Simulation summary

With r²SCAN, we obtain for Os replacing Zr in monoclinic zirconium oxide (space group P2_1/c) (net spin 1 μB at charge -1 and 0 μB at charge -2) (remark: the carrier changes its orbital on the way; the host also self-traps holes; from an extrapolated curve; such barriers missed their lab check, and real ones can be far lower) an E_b,p (classical, CC diagram, q = -2 before capture) of 1.97 eV.

With HISS, we obtain for Cr on Ga's site in β-Ga2O3 (space group C2/m) (on the Ga site with 6 O neighbours at a mean 2.00 Å, net spin 1 μB at charge +2 and 2 μB at charge +1, in a metastable form at charge +2) (remark: may be a broken-symmetry spin state; the carrier changes its orbital on the way; from an extrapolated curve; such barriers missed their lab check, and real ones can be far lower) an E_b,n (classical, CC diagram, q = +2 before capture) of 1.70 eV.

With HSE06, we obtain for Pt replacing Si in beta-trisilicon tetranitride (net spin 1 μB at charge -1 and 0 μB at charge -2) (remark: the spin is unsure; from an extrapolated curve; such barriers missed their lab check, and real ones can be far lower) an E_b,p (classical, CC diagram, q = -2 before capture) of 1.44 eV.

Calculations on interstitial Au in monoclinic HfO2 (space group P21/c) (net spin 1 μB at charge +2 and 0 μB at charge +1) with HISS (remark: one charge is never the lowest (negative U); one vibration describes it poorly; the host also self-traps holes; such barriers missed their lab check, and real ones can be far lower) yield an E_b,p (classical, CC diagram, q = +1 before capture) of 0.35 eV and a Marcus hole-capture barrier, q = +1 of 0.09 eV.

With DD-r2SCAN, we obtain for substitutional W in diamond cubic elemental silicon (net spin 2 μB at charge 0 and 1 μB at charge -1) (remark: such barriers missed their lab check, and real ones can be far lower) an E_b,n (classical, CC diagram, q = 0 before capture) of 0.00 eV and a Marcus barrier for conduction-band electron capture by the 0 charge state of 0.00 eV.

With HSE06, we obtain for Bi on Si's site in α-quartz SiO2 (space group P3221) (net spin 1 μB at charge 0 and 0 μB at charge -1) (remark: one vibration describes it poorly; such barriers missed their lab check, and real ones can be far lower) an E_b,p (classical, CC diagram, q = -1 before capture) of 2.28 eV and a Marcus hole-capture barrier, q = -1 of 0.72 eV.

Calculations on a Si vacancy in zinc-blende SiGe (space group F-43m) (an ordered alloy, net spin 3 μB at charge -1 and 2 μB at charge -2) with r²SCAN (remark: the spin is unsure; such barriers missed their lab check, and real ones can be far lower) yield an E_b,n (classical, CC diagram, q = -1 before capture) of 0.04 eV, a Marcus barrier for conduction-band electron capture by the -1 charge state of 0.01 eV and a Marcus hole-capture barrier, q = -2 of 0.60 eV.

Calculations on Mn on Ga's site in InGaZnO4 (space group P2/m) (with its cations ordered, net spin 3 μB at charge +1 and 4 μB at charge 0) with DD-r2SCAN (remark: from an extrapolated curve; such barriers missed their lab check, and real ones can be far lower) yield an E_b,p (classical, CC diagram, q = 0 before capture) of 0.01 eV.